Computed values

HSE06 on r2SCAN+rVV10 geometries gives perovskite CaTiO3 with 4 La for Ca and 4 Al for Ti in 8 formula units (one quasi-random cell, stress-free) (remark: not checked against measurements; the perovskite cell's tilts and polarity may come from its cation order) an energy measured from the phase-separated perovskites 0.5 CaTiO3 + 0.5 LaAlO3 of 68.8 meV per formula unit.